Simulation summary

According to LDA on rescaled PBEsol geometries, W(411) surface (Im$\bar{3}$m, #229) (unreconstructed, vicinal to (211)) (remark: not checked against measurements) has an E$_{vac}$ − E$_{F}$ of 4.33 eV. Experimentally, it has a work function of 4.4 eV ((411) face, annealed tip).

According to r2SCAN+rVV10, the band of the antisymmetric B-F stretch of F bonded to B (one mode per cell) at the reacting site before the step F* + BF2* → BF3 (earlier: BF3 dissociates at its bond to F) on pristine Ir(111) (1.0 nm² cell) (remark: not checked against measurements) has an infrared intensity per cell for polarization perpendicular to the surface of 0.0 km/mol.

According to r2SCAN on r2SCAN+rVV10 geometries, an O atom (bonded to H and C, and to Zn of the surface; donating an H bond to F) of intact adsorbed iPrOH on fluorinated wurtzite ZnO(10-10), with 11.9 F per nm² (coverage 0.75 per nm²) (remark: the surface is metastable, as it has a lower form; a bond of the surface opens) has a ground-state partial charge on O from Bader analysis of -1.21 e, an atoms-in-molecules (AIM) charge on O with the core vacancy present and its charge counted of -0.75 e and a screening electrons gained by the adsorbate with the core hole (Bader count, which overstates charge transfer) of 0.18.

According to RPBE ΔSCF on r2SCAN+rVV10 geometries, a C atom (in C2H5S; bonded to 2 H, C and S) of reacted EtSH (split into C2H5S (on Ni) and H (on Ni)) on bare Ni(111) surface (coverage 1.20 per nm²) (remark: not checked against measurements; other products may be lower) has a core-level C 1s binding-energy shift (relative to C bonded to 2 H, C and S in gaseous EtSH, after adding the adsorbate-free surface's work function) of -1.70 eV.

At the rev-vdW-DF2 level, the reaction Ta(NH2)Cp2* → TaCp2(NH)* + H* on N-terminated ε-TaN(10-11) (remark: this method missed its lab check) shows an activation barrier relative to the adsorbed reactant of 1.17 eV.

According to transition-state theory with Eckart tunneling on ωB97M-V//ωB97X-D3(BJ), the gas-phase ligand exchange MoH2Cp2 + SiCl4 → MoHCp2Cl + SiHCl3 (remark: not checked against measurements) has a log₁₀[k$_{∞}$(100 °C)/(cm³ molec⁻¹ s⁻¹)] of -34.3, a log₁₀[k$_{∞}$(200 °C)/(cm³ molec⁻¹ s⁻¹)] of -30.3, a log₁₀[k$_{∞}$(300 °C)/(cm³ molec⁻¹ s⁻¹)] of -27.6 and a log₁₀[k$_{∞}$(400 °C)/(cm³ molec⁻¹ s⁻¹)] of -25.7.

At the r2SCAN on HSE06 geometries level, Os on Zr's site in monoclinic ZrO2 (P21/c) (charge +1, spin 3/2, about C1 symmetry, nucleus: O with 1 Os at 1.94 Å and 2 Zr at 2.23 to 2.25 Å, 1.94 Å from the atom with the most spin) shows a ¹⁷O NQCC of -4.71 MHz and a spin density integrated over the atom's Voronoi cell of 0.196 electrons.

According to HSE06, an O vacancy with one H 3.0 Å away (charge 0; as a hydroxyl; the missing O was bonded to 1 In and 2 Ga; the metals nearest to the vacant site are Ga at 1.4 Å, In at 1.7 Å, Ga at 1.7 Å, Ga at 3.3 Å and Ga at 3.4 Å) in a-In–Ga–Zn–O with cation ratio In:Ga:Zn = 1:4:1 (remark: not checked against measurements; a learned potential made the glass; it may ionize in a larger cell) has an energy relative to the average of the two neighboring charge states (positive if this form is never stable) of -0.61 eV.

According to ωB97M-V/SMD//B3LYP-D4, the second transition state in the aqueous cleavage of the Si-O bond of Si(OH)2F-OH by HO2⁻ (keeping its O-O bond) (3 further explicit waters, etchant at 1 mol/L, associative path; at this point: Si-O breaks and H transfer) has a Wiberg bond index of the Si–O bond to the leaving group of 0.23, an IAO-derived charge of the silicon center of 1.93 e and an IAO charge on the leaving O of -0.79 e.

According to HSE06, H interstitial in amorphous SnO$_{2}$ (remark: a learned potential made the glass; not checked against measurements; the RPA puts such levels lower in energy; some of its traps are shallow in r2SCAN, and may ionise in a larger cell) has a σ[ε(+1/-1)], site-to-site of 0.25 eV and a standard deviation of the (+1/-1) charge transition level over sites, after any downhill hop in each charge state of 0.28 eV.

At the ωB97M-V/C-PCM//B3LYP-D4 level, the aqueous cleavage of the Si-As bond of SiH2(OH)-AsH2 (a cluster model of arsenic-doped silicon) by water (helped by NH3) (3 further explicit waters, etchant at 1 mol/L, an alternative to the lowest path found, associative path) (remark: this method missed its lab check) shows an activation free energy at 25 °C (largest rise from the reactants or any earlier minimum) of 50.5 kJ/mol.

At the r2SCAN level, an O atom (bonded to 2 In and 2 Zn; 2.95 Å from the defect) at interstitial H (charge +1; as a hydroxyl; nearest metals Zn at 2.4 Å, Zn at 2.5 Å, Zn at 2.5 Å, Zn at 2.7 Å and In at 3.2 Å) in a-In–Ga–Zn–O with cation ratio In:Ga:Zn = 1:1:4 (remark: such values missed their lab check; a learned potential made the glass) shows a ¹⁷O QCC (C_Q) of 2.05 MHz and a quadrupole asymmetry parameter η of 0.59.

According to r2SCAN, an O atom (neighbours Zn at 1.92 Å (which has 3 O), Zn at 1.94 Å (4 O), Zn at 2.00 Å (4 O), In at 2.10 Å (5 O); 3.43 Å from the defect) at interstitial H (charge -1; as H on metal; nearest metals Zn at 1.6 Å, Zn at 1.9 Å, In at 2.0 Å, Zn at 2.2 Å and In at 3.4 Å) in a-In–Ga–Zn–O with cation ratio In:Ga:Zn = 5:1:6 (remark: not checked against measurements; a learned potential made the glass; usually not the lowest form at this charge; without the cell's charged background, about 0.2 eV higher per unit of positive charge; with the core hole its sign may differ) has an O 1s binding energy shift in the initial-state approximation, relative to the O mean in the pristine film of 0.65 eV and a defect-induced initial-state shift in the O 1s binding energy of the same atom of 0.44 eV.

At the HSE06 on r2SCAN geometries level, a Ga atom (bonded to 4 O at 1.83 to 1.89 Å) in a-In–Ga–Zn–O with cation ratio In:Ga:Zn = 2:3:1 (defect-free, quenched sample 4) (remark: such values missed their lab check; a learned potential made the glass) shows a NQCC C_Q for Ga-71 of 12.0 MHz.

At the PBEsol on HSE06 geometries level, a substitutional Sc impurity at the Hf site neighboring Li in an interstitial position in monoclinic HfO$_{2}$ (charge +1, spin 1/2, about C1 symmetry, nucleus: Sc with 7 O at 2.04 to 2.27 Å and 1 Li at 2.43 Å, part of the defect, 2.19 Å from the atom with the most spin) shows a spin density integrated over the atom's Voronoi cell of -0.009 electrons.

At the r2SCAN + T-matrix and Boltzmann transport level, a substitutional Pt impurity at the Ga site in ZnInGaO$_{4}$ (R3m, #160) (ordered model, neutral, 1 unpaired electron, averaged over directions) (remark: this method missed its lab check; leaves out scattering by the defect's spin or reorientation; the real, disordered material conducts heat much less well) shows a concentration of defects at which the phonon thermal conductivity at room temperature falls by 10% of 1.2e+19 per cm³ and a concentration of defects at which the phonon thermal conductivity at room temperature falls by 50% of 2.7e+20 per cm³.

According to ωB97M-V//ωB97X-D3(BJ), the protonolysis reaction PtHCl(CO)$_{2}$(g) + H$_{2}$(g) → PtH$_{2}$(CO)$_{2}$(g) + HCl(g) (remark: this method missed its lab check on activation energies) has an activation enthalpy at 298 K relative to the separated reactants on the singlet surface of 126.8 kJ/mol.

At the HSE06 ΔSCF on r2SCAN geometries level, a substitutional Cl impurity at the O site neighboring a substitutional Ga impurity at the Al site in sapphire (Al$_{2}$O$_{3}$) (charge +1, atom: Ga with 5 O at 1.82 to 2.16 Å and 1 Cl at 2.30 Å, part of the defect) (remark: such values missed their lab check, which had only other elements) shows a Ga 2p core-level binding energy shift relative to substitutional Ga on the Al site in charge state 0 of 0.74 eV.

At the r2SCAN level, a Ga atom (bonded to 4 O; 3.47 Å from the defect) at an O vacancy holding one H (charge +1; as H on metal; the missing O was bonded to 1 Ga and 2 Zn; nearest metals Ga at 1.7 Å, Zn at 2.0 Å, Zn at 2.1 Å, Ga at 3.0 Å and Zn at 3.4 Å) in amorphous Ga-Zn mixed oxide with a molar Ga-to-Zn ratio of 1:2 (remark: such values missed their lab check; a learned potential made the glass) shows a NQCC C_Q for Ga-71 of 8.4 MHz and a quadrupole asymmetry parameter η of 0.88.

At the PBEsol level, the band of the Mo-O stretch of OH bonded to two La and Mo (one mode per cell) at the reacting site after the step O-H* + MoO2Cl2 → O-MoO2Cl* + HCl on hydroxylated h-La$_{2}$O$_{3}$(0001) (10.0 OH nm⁻²) (1.2 nm² cell) (remark: such values missed their lab check in r2SCAN+rVV10; one of several forms of this termination; the product may have lower forms) shows a harmonic vibrational frequency of 518 cm^-1.

At the optB88-vdW//rev-vdW-DF2 level, the reaction Hf(CH3)* + H* → Hf* + CH4* on Hf/N-terminated HfN(100) (remark: the same calculation in rev-vdW-DF2 missed its lab check; the saddle is only one stage's, and another may be higher; a lower minimum lies just before the saddle; DFT didn't follow the whole path) shows an E$_{act}$ vs. separately adsorbed reactants of 1.28 eV.

According to r2SCAN+rVV10, a single H atom adsorbed on monolayer 1T-PtSe$_{2}$ (remark: not checked against measurements) has an adsorption energy relative to the free atom (negative = bound) of -1.347 eV.

According to r2SCAN+rVV10//rev-vdW-DF2, solid C12H37B2N5Si2 (SMILES CN(C)B(N[Si](C)(C)C)N(B(N(C)C)N(C)C)[Si](C)(C)C) (molecular crystal, space group P21/c, 4 formula units per primitive cell) (remark: the same calculation in rev-vdW-DF2 missed its lab check on differences between like compounds; melting and decomposition are ignored) has a base-10 logarithm of the vapor pressure in Pa at 25 °C of -2.9, a base-10 logarithm of the vapor pressure in Pa at 75 °C of 0.0, a base-10 logarithm of the vapor pressure in Pa at 125 °C of 2.2, a base-10 logarithm of the vapor pressure in Pa at 175 °C of 3.9 and a T$_{sub}$ at a vapor pressure of 1 Torr of 396 K.

At the transition-state theory on PBEsol level, a single Ni adatom on Ti(0001) under 3% of biaxial tension (remark: not checked against measurements; the adatom is metastable, as it's lower once it enters or rearranges the surface) shows a rate constant k$_{hop}$(25 °C) per path, easiest direction of 1.4e+09 s⁻¹, a rate constant k$_{hop}$(100 °C) per path, easiest direction of 6.7e+09 s⁻¹, a rate constant k$_{hop}$(250 °C) per path, easiest direction of 4e+10 s⁻¹ and a rate constant k$_{hop}$(400 °C) per path, easiest direction of 1.1e+11 s⁻¹.

At the rev-vdW-DF2 level, the band of the O-H stretch of weakly hydrogen-bonded OH bonded to Hf (one mode per cell) at the reacting site after the step O-Hf(C5H5)(NMe2)(OH)* + H2O → O-Hf(C5H5)(OH)2* + HNMe2 (earlier: HfCp(NMe2)3 binds at O-H and loses NMe2 as HNMe2, then H2O replaces the grafted group's NMe2 with OH, releasing HNMe2) on Q³ α-cristobalite SiO$_{2}$(101) surface (4.9 SiOH nm⁻²) (1.6 nm² cell) (remark: such values missed their lab check in r2SCAN+rVV10; the product may have lower forms) shows a harmonic vibrational frequency of 3581 cm^-1.

At the RPBE//rev-vdW-DF2 level, the reaction CH* → C* + H* on Si-terminated tetragonal WSi2(112) precovered with 4.8 Cl per nm² (1.24 nm² cell) (remark: the surface itself rearranges) shows an activation barrier relative to the adsorbed reactant of 1.87 eV, an E$_{TS}$ − E(separately adsorbed products) of 0.61 eV and a change in transition-state energy from the clean surface, with both energies relative to the gas of 0.17 eV.

At the r2SCAN+rVV10 level, ZrS$_{2}$ (P$\bar{3}$m1, #164) (1T polytype, in shear on (0001) along [2-1-10], other stresses relaxed) (remark: the indices depend on the axes' setting, which may be turned 180° about c from the usual one) shows a length of the most stretched Zr–S bond at 0% shear strain of 2.566 Å, a length of the most stretched Zr–S bond at 1.4% shear strain of 2.566 Å, a length of the most stretched Zr–S bond at 3.5% shear strain of 2.566 Å, a length of the most stretched Zr–S bond at 5.2% shear strain of 2.566 Å, a length of the most stretched Zr–S bond at 6.1% shear strain of 2.566 Å and a length of the most stretched Zr–S bond at 7% shear strain of 2.566 Å.

At the r2SCAN on PBEsol geometries level, random substitution of rhodium by iodine in Rh (Fm$\bar{3}$m, #225) (2.9 per 100 lattice sites) shows an approx. Rh share of PDOS(E$_{F}$) of 99 % and an approx. I share of PDOS(E$_{F}$) of 1 %.

At the PBEsol + non-self-consistent spin-orbit coupling on rescaled r2SCAN geometries level, ZrSi2 (Cmcm) (remark: not checked against measurements) shows a bulk ballistic conductance per unit area along [001] at room temperature of 0.377 ×10¹⁵ S/m².

At the HSE06 level, a substitutional Sr impurity at the Hf site in ordered Hf$_{0.5}$Zr$_{0.5}$O$_{2}$ (Pc, #7) (polar orthorhombic phase, Hf and Zr in alternate (001) planes, charge -1, spin 1/2, about C1 symmetry, nucleus: O with 2 Hf at 2.04 to 2.14 Å and 1 Zr at 2.16 Å, 4.56 Å from the atom with the most spin) (remark: this charge is never the stable one) shows a ¹⁷O isotropic hyperfine coupling constant of -2.63 MHz, an A$_{dip}$(¹⁷O) (A∥ = A$_{iso}$ + 2A_dip) of -2.72 MHz, a ¹⁷O NQCC of 1.56 MHz, a η of 0.55, a spin density integrated over the atom's Voronoi cell of 0.015 electrons and a p-projected spin magnetization within the atom's PAW sphere of 0.013 electrons.

According to r2SCAN molecular dynamics, the recoil ejection of F from the surface of Si(111) with an on-top H monolayer (one per top Si) plus an additional 1.7 HF per nm² (kick along the outward normal to the F atom, which has 1 F-Si bond to the surface and lies 0.10 Å below the highest atom, 1.15 nm² cell at 0 K, one trajectory after a recoil of 4.324 eV, the departing fragment being the kicked atoms with any ligands that hung on them, less any that have broken away) (remark: may be off, as the trajectory didn't conserve energy well) has a spin moment integrated in the departing fragment's atomic spheres at 8.28 fs of 0.00 Bohr magnetons, a spin moment integrated in the departing fragment's atomic spheres at 17.27 fs of 0.00 Bohr magnetons, a spin moment integrated in the departing fragment's atomic spheres at 35.27 fs of 0.00 Bohr magnetons, a spin moment integrated in the departing fragment's atomic spheres at 56.27 fs of 0.03 Bohr magnetons, a spin moment integrated in the departing fragment's atomic spheres at 101.27 fs of 0.04 Bohr magnetons and a spin moment integrated in the departing fragment's atomic spheres at 218.27 fs of 0.05 Bohr magnetons.

At the r2SCAN+rVV10 level, the band of the C-C stretch of CH bonded to two C and two Mo (mixed with the bend of CH bonded to two C and three Mo; bend of CH bonded to two C and two Mo; one mode per cell) at the reacting site after the step Pt(MeCp)Me3 → Pt(MeCp)Me2* + Me* on bare Mo(110) (1.1 nm² cell) (remark: such values missed their lab check in r2SCAN+rVV10; other bonds also changed, which the equation doesn't show; the product may have lower forms) shows a harmonic vibrational frequency of 881 cm^-1.